Formula & Symmetry & System & Functional & Remark & Result \\
\hline
As1 C2 Hf4 In1 & P-6m2, No. 187 & - & HSE06 & - & DOS near E$_F$ (about ±0.4 eV) 0.311 states/eV per atom \\
ScHfPt & Pnma & neutral O interstitial, 24-atom cell & r2SCAN & - & DOS near E$_F$ (about ±0.4 eV) 0.601 states/eV per atom \\
C3 Si2 Ti5 & C2/m, No. 12 & - & r2SCAN & - & DOS near E$_F$ (about ±0.4 eV) 0.332 states/eV per atom \\
Ta15Ru & Pm-3m & neutral Ta vacancy (site 2 of 4), 32-atom cell & HSE06 & - & DOS near E$_F$ (about ±0.4 eV) 0.920 states/eV per atom \\
B11 TiAg & P4/nmm, No. 129 & Bi-for-Ti substitution, site fraction 1/16 & mBEEF & - & DOS near E$_F$ (about ±0.4 eV) 0.584 states/eV per atom \\
Au3 Ca4 Sb1 & I4/mmm, No. 139 & neutral Au-site vacancy (14-fold site), 32-atom host supercell & v2-sregTM & doubtful & DOS near E$_F$ (about ±0.4 eV) 0.486 states/eV per atom \\
Al11 Cu5 & P4mm, No. 99 & Pt-for-Cu substitution (site 2 of 5), 20% Pt doping & MS2 & - & DOS near E$_F$ (about ±0.4 eV) 0.349 states/eV per atom \\
palladium ditelluride & Pnma, No. 62 & - & r2SCAN+SOC & - & DOS near E$_F$ (about ±0.4 eV) 0.439 states/eV per atom \\
Cu3Au-type Pt$_3$Sn & - & Pd-for-Sn substitution, site fraction 1/8 & LDA & - & DOS near E$_F$ (about ±0.4 eV) 0.627 states/eV per atom \\
As1 La6 P2 Se3 & C2/m, No. 12 & - & BEEF-vdW & - & DOS near E$_F$ (about ±0.4 eV) 0.471 states/eV per atom \\
ordered Hf$_{2.5}$Zr$_{1.5}$N & C2/c, No. 15 & neutral Zr-site vacancy (13-fold site), 40-atom host supercell & r2SCAN & - & DOS near E$_F$ (about ±0.4 eV) 0.836 states/eV per atom \\
Ge1 Nb2 Si2 Ta1 Ti3 & Amm2, No. 38 & - & LDA (VWN) & - & DOS near E$_F$ (about ±0.4 eV) 0.783 states/eV per atom \\
TaWS3Te & - & sheet & mBEEF & - & DOS near E$_F$ (about ±0.4 eV) 0.482 states/eV per atom \\
Al3 Cu2 Pd1 Sc1 Zr2 & Amm2, No. 38 & Au-for-Pd substitution, site fraction 1/4 & SOGGA & - & DOS near E$_F$ (about ±0.4 eV) 0.638 states/eV per atom \\
Ag3 Al4 Mg2 Pd1 & P1, No. 1 & - & r2SCAN & - & DOS near E$_F$ (about ±0.4 eV) 0.263 states/eV per atom; energy relative to the composition-weighted average of MgAg$_2$Al$_2$ and MgPd$_2$Al$_2$ in their C2/m forms -11.50 meV atom⁻¹ \\
C2 Ge1 Hf4 P1 & P-6m2, No. 187 & B-for-C substitution, site fraction 1/8 & HSE06 & - & DOS near E$_F$ (about ±0.4 eV) 0.247 states/eV per atom \\